Calculations on an O atom (bonded to 1 In, 1 Ga and 2 Zn; 2.49 Å from the defect) at an O vacancy holding one H (charge +1; as H on metal; the missing O was bonded to 2 In and 2 Ga; nearest metals Ga at 1.8 Å, In at 2.1 Å, Ga at 2.3 Å, In at 2.5 Å and In at 3.6 Å) in amorphous InGaZnO₄ cooled from the melt at 270 K/ps with r2SCAN (remark: not checked against measurements; a learned potential made the glass; without the cell's charged background, about 0.2 eV higher per unit of positive charge; with the core hole its sign may differ) yield an initial-state chemical shift of the O 1s binding energy from its mean in the defect-free film of 0.46 eV and an initial-state O 1s core-level shift (CLS) from the same atom's binding energy in the pristine structure of 0.68 eV.

With r2SCAN-D4//ωB97X-D3(BJ), we obtain for the loss of CO from MnI(CO)₃ to give MnI(CO)₂ in the gas phase (remark: not checked against measurements; a ground state's spin is unsure) a BDE(0 K) of 1.64 eV.

With PBE0-D3(BJ)/SMD//B3LYP-D4 with no outer waters and a literature proton hydration energy, we obtain for [VO(O₂)(OH)(H₂O)₃](aq) ⇌ [VO(O₂)(OH)₂]⁻(aq) + 2 H₂O + H⁺(aq) (ligand, in any protonation state: peroxide) (remark: the same calculation in ωB97M-V/SMD missed its lab check; the method's mean absolute error on like measurements is 4.1 log units) a −log Ka at 25 °C of -7.1.

With r2SCAN + transition-state theory with a kT/h prefactor, we obtain for a Si dangling bond (backed by two Si and one Ge, a centre of the Pb family) near the interface of SiO₂ on fully strained Si₀.₇₅Ge₀.₂₅(001) (a∥ = a_Si) (0.9 Å into the Si0.75Ge0.25 from interface 1, total charge 0, reaction: Si-Cl + H2O → Si-OH + HCl) (remark: one path at one site in one model; not checked against measurements) a log10(k_forward [s⁻¹]), ZPE included, at 125 °C of 4.8, a log10(k_forward [s⁻¹]), ZPE included, at 400 °C of 8.4, a log10 k_−1 (k_−1 in s⁻¹, reverse step, ZPE-corrected) at 125 °C of 9.3 and a log10 k_−1 (k_−1 in s⁻¹, reverse step, ZPE-corrected) at 400 °C of 11.0.

With LDA, we obtain for perovskite-type CaTiO₃ with 1 Ti and 1 vacancy, both on the Ca sublattice, per 8 formula units (lowest arrangement found, stress-free, space group Pmm2, pseudocubic axes a ≤ b ≤ c) (remark: the same calculation in r2SCAN+rVV10 missed its lab check; the cell is polar, so this may be a frozen ferroelectric's response) a soft-mode frequency along the a axis of 37 1/cm, a soft-mode frequency (E ∥ b) of 81 1/cm, a c-axis soft-mode frequency of 191 1/cm, a fractional soft-mode contribution to ε_ion along a of 0.71, a soft-mode fraction of the ionic dielectric constant along b of 0.12 and a fractional soft-mode contribution to ε_ion along c of 0.12.

With scalar-relativistic r2SCAN, we obtain for an isolated system of one neutral rubidium atom and one neutral strontium atom (lowest state identified, spin-unrestricted SCF) a twice the total spin projection (2S_z) at 2.4 Å of 1, a twice the total spin projection (2S_z) at 2.6 Å of 1, a twice the total spin projection (2S_z) at 2.8 Å of 1, a twice the total spin projection (2S_z) at 3 Å of 1, a twice the total spin projection (2S_z) at 3.25 Å of 1 and a twice the total spin projection (2S_z) at 3.5 Å of 1.

With r2SCAN, we obtain for cleavage along the (211) plane of cubic iridium (Ir) (space group Fm3̄m, #225) (cleaved between atomic layers spaced 0.78 Å apart) an unrelaxed E_sep (opening δ = 0.15 Å) of 0.216 J m⁻², an unrelaxed E_sep (opening δ = 0.3 Å) of 0.709 J m⁻², an unrelaxed E_sep (opening δ = 0.45 Å) of 1.309 J m⁻², an unrelaxed E_sep (opening δ = 0.6 Å) of 1.922 J m⁻², an unrelaxed E_sep (opening δ = 0.8 Å) of 2.683 J m⁻² and an unrelaxed E_sep (opening δ = 1.05 Å) of 3.509 J m⁻².

With harmonic transition-state theory on optB88-vdW//rev-vdW-DF2, we obtain for the dissociation of SiF₂I* into SiF₂* and I* on Si-terminated hexagonal MoSi₂(101̄1) (remark: the same calculation in rev-vdW-DF2 missed its lab check on barriers; the surface itself rearranges) a log10 of the forward rate constant in s⁻¹ at 200 °C of 9.1, a log10 of the forward rate constant in s⁻¹ at 300 °C of 9.7, a log10 of the forward rate constant in s⁻¹ at 400 °C of 10.1 and a log10 of the reverse rate constant in s⁻¹ at 300 °C, per site at unit coverages of 4.7.

Calculations on the gas-phase dissociative ionization e⁻ + SnMe2(iPr) → SnMe(iPr)⁺ + CH3 + 2 e⁻ with PBE0-D3(BJ)//ωB97X-D3(BJ) (remark: not checked against measurements) yield a thermochemical threshold at 0 K of 8.91 eV.

With optB88-vdW//rev-vdW-DF2, we obtain for SiH₃SiH on the Si-terminated PtSi(011) surface (axes b < a < c) (remark: the same calculation in rev-vdW-DF2 missed its lab check) a reaction energy of formation from gaseous SiH₄ and gaseous H₂ of -0.64 eV.

Calculations on the reaction BuCHCH2 → C6H11* + H* (by C-H scission; BuCHCH2 = 1-hexene) on clean (0001) surface of ruthenium (1.01 nm² surface unit cell, gas-phase pressure of 10 Pa) with transition-state theory on r2SCAN+rVV10 (remark: this method missed its lab check on sticking probabilities; assumes that the H is carried off) yield a log10(r_net / s⁻¹) per site at 150 °C, competing reactions neglected of 4.4, a log10(r_net / s⁻¹) per site at 250 °C, competing reactions neglected of 4.4, a log10(r_net / s⁻¹) per site at 350 °C, competing reactions neglected of 4.4 and a log10(r_net / s⁻¹) per site at 450 °C, competing reactions neglected of 4.3.

With rev-vdW-DF2, we obtain for CH₃CH(CH₃)OH surface species on an Al₃Ti(110) slab with aluminum termination a zero-point energy change on adsorption (ΔZPE) of 0.03 eV, a sum of net atomic Bader charges over the adsorbate of -0.12 e, a change in work function due to adsorption of one adsorbate per 1.4 nm² of -0.80 eV and a harmonic ν_max of the adsorbate of 3542 1/cm.